At the GGA-PBEsol level, Pb2Sn2MgSe5 in R3m shows a density of states within about 0.2 eV of the Fermi level of 0.021 states/eV per atom. According to PET-OMat-S (machine-learned potential), cubic Rb2NaFeBr6 in Fm-3m (constrained to the Cs2NaFeBr6 lattice) has a longitudinal speed of sound in a polycrystal of 2.689 km/s, a transverse speed of sound in a polycrystal of 1.432 km/s and an elastic Debye temperature of 146.5 K. At the LDA level, CsCl-type CoSi in Pm-3m (-1.5% biaxial strain in the (001) plane) shows a net moment of 0.17 μB/atom. At the GW (G0W0 from PBE) level, H2TeNF5 in P21 shows a calculated band gap of 6.62 eV. According to OFR2, trigonal Sr2In6Cd in P-3m1 (remark: doubtful: it includes the strain energy of another functional's geometry) has an energy of formation of -0.39 eV/atom. According to AM05, trigonal InMnGaCl6 in P312 (ferromagnetic) (remark: doubtful: it includes the strain energy of another functional's geometry) has an energy of formation of -0.95 eV/atom. According to PET-OMAD-S (machine-learned potential), stannite-type Cu2CdGeTe4 (+2.4% (001) biaxial strain) has a volume of 28.5 Å³/atom. According to rVV10, tetragonal MnCoCd2 in P4/mmm has a bulk modulus of 94 GPa. At the HSE level, tetragonal SrAg2S2 in I41/amd (+1.5% uniaxial strain parallel to [100]) shows a mean electron mass of 0.28 m_e. According to PET-MAD-S 1.6 (machine-learned potential), monoclinic Al6N3As2Sb in Cm has an energy of formation of -0.66 eV/atom. At the LDA level, hexagonal MgMoN2 in P63/mmc (-1.5% (0001) biaxial strain) shows a mean electron mass of 0.67 m_e. At the PET-OMat-S (machine-learned potential) level, monoclinic GaInAl2N4 in C2/m (constrained to the ScInAl2N4 lattice) shows a bulk modulus of 164 GPa. At the HSE level, trigonal VZrS2Se2 in P-3m1 shows a largest spin moment on one atom of 1.374 μB. At the PBEsol+DMFT level, Hf2PdO in Cmcm (on the lattice of Hf2PdN) shows a largest lasting moment of a d shell in the paramagnet of 0.000 μB, a largest instantaneous moment of a d shell of 0.826 μB and a mass enhancement of the quasiparticles of 1.004. According to r²SCAN, tetragonal LaFeGa5 in P4/mmm (remark: not the ground state; doubtful) has a density of states within about 0.2 eV of the Fermi level of 0.460 states/eV per atom. At the GGA-PBEsol level, tetragonal ZrCo2Si3 in I4/mmm shows a volume of 13.7 Å³/atom. At the GW (G0W0 from HSE06) level, C2N2S2Se in Pnma shows a calculated smallest direct gap of 4.934 eV. At the revTPSS level, AlIn2GaN4 in I-4 shows a calculated smallest direct gap of 0.864 eV. At the HSE level, MnCo3Pt2Ni2 in P-4m2 (at 16 GPa) shows a volume of 12.0 Å³/atom. According to r²SCAN, rhombohedral SrLa2HfO6 in R-3 has an energy of formation of -3.66 eV/atom. At the LDA level, tetragonal Y5NiSe4 in I4/m shows a density of states within about 0.2 eV of the Fermi level of 0.658 states/eV per atom. According to r²SCAN+rVV10, orthorhombic Nb4Ir3Rh in Pmmm has a density of states within about 0.2 eV of the Fermi level of 0.774 states/eV per atom. At the PET-MAD-S 1.6 (machine-learned potential) level, orthorhombic Sc3Ga2Al3P8 in Cmm2 (+1.6% (001) biaxial strain) shows a volume of 22.9 Å³/atom. According to GGA-PBEsol, tetragonal Al4MnCu in P4/mmm has a calculated band gap of 0.00 eV.